DFT results

We ran rVV10 on C$_{6}$Al$_{2}$Cl$_{10}$N$_{2}$Se$_{4}$ in P$\bar{1}$ (remark: without LO-TO splitting) and found that its top optical phonon is 1478 cm-1. When KTlCdZrS$_{4}$ in I222 is calculated with TPSSh, the computed smallest direct gap is 3.253 eV. When Ta$_{2}$Mo$_{5}$ in I4/mmm is calculated with EAM (force field), the bulk modulus is 242 GPa. When PbSiP$_{2}$ in I$\bar{4}$2d is calculated with GGA-PBEsol, the density of states within about 0.2 eV of the Fermi level is 0.023 states/eV per atom. We ran r2SCAN+D3(BJ) on C$_{10}$H$_{16}$N$_{2}$O$_{3}$Se$_{4}$ in C2/c and found that its mean electron mass is 5.10 m_e. When Sc2ZrO in P63/mmc is calculated with HSE, the density of states within about 0.2 eV of the Fermi level is 0.582 states/eV per atom. When Na2MnS2 in Ibam (on the lattice of Na2CoS2) is calculated with DFT-LDA, the density of states within about 0.2 eV of the Fermi level is 0.209 states/eV per atom, the spin polarisation near the Fermi level is 13.50 % and the largest spin moment on one atom is 4.394 μB. We ran MS-B86bl on MnFe in Cmmm (remark: doubtful) and found that its net moment is 0.01 μB/atom. We ran r²SCAN on GeAs$_{2}$S$_{2}$Te$_{2}$ in Pmm2 and found that its density of states within about 0.4 eV of the Fermi level is 0.269 states/eV per atom. When titanium monoselenide in Pnma (-2.4% biaxial strain in the (001) plane) is calculated with LAK, the density of states within about 0.2 eV of the Fermi level is 0.475 states/eV per atom. When ReMoPSb$_{3}$ in Cm is calculated with HSE, the volume is 18.9 Å³/atom. We ran DFT-LDA on TiCo$_{2}$As$_{2}$ in P$\bar{3}$m1 and found that its density of states within about 0.2 eV of the Fermi level is 0.854 states/eV per atom. We ran GGA-PBEsol on Al$_{7}$P$_{2}$As$_{3}$Bi$_{2}$ in R3m (-0.8% biaxial strain in the (0001) plane) and found that its density of states within about 0.4 eV of the Fermi level is 0.103 states/eV per atom, its energy relative to the unstrained cell is 1.354 meV/atom and its mean in-plane stress, positive in tension is -1.064 GPa. When Ba$_{2}$HfZrF$_{12}$ in C222 (+1% biaxial strain in the (100) plane) is calculated with HSE, the computed smallest direct gap is 8.782 eV, the energy relative to the unstrained cell is 1.183 meV/atom and the mean in-plane stress, positive in tension is 1.723 GPa. When NbPt$_{2}$S$_{4}$Se$_{2}$ in C2/m is calculated with r2SCAN+D3(BJ), the volume is 20.3 Å³/atom. When NbCoSi in F-43m is calculated with GGA-PBEsol, the bulk modulus is 210 GPa. When Os$_{2}$B$_{3}$ in P6$_{3}$/mmc is calculated with GGA-PBEsol, the energy of formation is -0.27 eV/atom. We ran r²SCAN on CeRuSbO in P4/nmm (on the lattice of CeRuAsO) and found that its transverse speed of sound in a polycrystal is 2.530 km/s and its elastic Debye temperature is 326.2 K. When Ga$_{4}$BPAs$_{4}$ in Imm2 (+2% biaxial strain in the (100) plane) is calculated with HSE, the computed band gap is 1.01 eV. When Pt2In3 in P-3m1 (-1% uniaxial strain along [11-20]) is calculated with r²SCAN (remark: doubtful), the energy relative to the unstrained cell is 0.564 meV/atom. When C2H6Hg in P21/c is calculated with r2SCAN+D3(BJ) (remark: doubtful), the hole mass (harmonic mean over directions) is 1.936 m_e. We ran r²SCAN on L12 HfPt$_{3}$ and found that its Poisson's ratio (Hill average) is 0.293, its longitudinal speed of sound in a polycrystal is 4.574 km/s, its transverse speed of sound in a polycrystal is 2.475 km/s and its elastic Debye temperature is 325.8 K. We ran MS1 on Ba$_{2}$CaTaO$_{6}$ in C2/m (+1% biaxial strain in the (001) plane) and found that its volume is 15.8 Å³/atom. When PtSeO$_{4}$ in Cmcm (at 7.5 GPa) is calculated with r2SCAN+rVV10, the computed band gap is 0.89 eV.